DFT results

Crystal & System & Functional & Shortest bond from adsorbate W to surface W [Å] & Shortest bond from adsorbate Cl to surface W [Å] \\
\hline
WCl6 adsorbed on bare W(110) & coverage 0.88 per nm², reacted: split into WCl4 (on W) and 2 × Cl (on W), 2 W-Cl bonds opened & r²SCAN+rVV10 & 2.57 & 2.49 \\